| formula | space group | method | result |
|---|---|---|---|
| rhombohedral Sc3S2 | #166 | r2SCAN meta-GGA | R at λ = 450 nm 33 %; R at λ = 550 nm 49 %; R at λ = 633 nm 59 %; R at λ = 650 nm 59 % |
| cubic MnRuRhSb | #216 | r2SCAN meta-GGA | Mn 3d electron count per atom (filled states) 5.6; Mn 3d-band center vs. E_F (occupied states) -3.11 eV; Ru 4d electron count per atom (filled states) 7.7; Ru 4d-band center vs. E_F (occupied states) -2.70 eV; Rh 4d electron count per atom (filled states) 8.5; Rh 4d-band center vs. E_F (occupied states) -3.28 eV |
| monoclinic Pt6BBi2 | #12 | r2SCAN meta-GGA | density of states at the Fermi level with spin-orbit coupling 0.49 per eV per atom |
| AgV3O8 | P-3m1 | r2SCAN meta-GGA | Bader partial charge averaged over Ag sites 0.82 e; Bader partial charge averaged over V sites 2.33 e; Bader partial charge averaged over O sites -0.98 e |